DFT results

Calculations on Cs2Te3(110) in Cmc2_1, No. 36 (film thickness 20.6 Å) with HSE06@PBE yield an ionization energy of 4.43 eV. Calculations on RbSbF3Br(010) in P-1, No. 2 (film thickness 6.8 Å) with r²SCAN yield an ionization energy of 6.18 eV. Calculations on Zn3S2Se(110) in Cmc2_1, No. 36 (film thickness 7.6 Å) with GGA-PBEsol yield an ionization energy of 6.05 eV. Calculations on SrInClBr2(010) in P2_1/m, No. 11 (film thickness 9.4 Å) with GGA-PBEsol yield an ionization energy of 5.63 eV. Calculations on the (10-10) surface of Pb6Se5Te in P-3m1 (11.3 Å film) with HSEsol yield an ionization energy of 5.22 eV. With r²SCAN, we obtain for Na3LiWO5(110) in P-1, No. 2 (film thickness 8.7 Å) an ionization energy of 5.19 eV. Calculations on CdHg4ZnS6(010) in Cm, No. 8 (film thickness 18.4 Å) with r²SCAN+SOC yield an ionization energy of 5.95 eV. With MS2, we obtain for a 2D sheet of HfSSe in P2_1/m, No. 11 (layer count 2) an ionization energy of 6.01 eV.